Calculated properties

Calculations on the initial uptake of tricarbonyl(trimethylenemethane)ruthenium after the inhibitor trimethoxy(propyl)silane (100 Pa; a full layer wherever it stays) on Si(100)-(2×1), with one H on each dimer atom versus amorphous SiO2 with 4.1 OH per nm² (precursor at 10 Pa) with transition-state theory on HSE06-D3(BJ)//r²SCAN+rVV10 (no better than guessing on published processes) (remark: r2SCAN+rVV10 missed its lab check on sticking probabilities; first steps on ideal surfaces, not a film's selectivity; one patch of a glass that a learned potential made; the limits are for a further step that takes 1 s or no time; the reference surface relaxed to a lower form; the slab has a lower form; this approach missed its lab check on selectivity; uptake on H-terminated Si is rough) yield a lower bound on log10 of the ratio of the uptake rate on H-terminated Si to that on SiO2 at 250 °C of -7.3, a lower bound on log10 of the ratio of the uptake rate on H-terminated Si to that on SiO2 at 350 °C of -5.8, a log₁₀ of the H-terminated Si to SiO2 uptake-rate ratio at 250 °C (upper limit) of -5.1 and a log₁₀ of the H-terminated Si to SiO2 uptake-rate ratio at 350 °C (upper limit) of -1.9.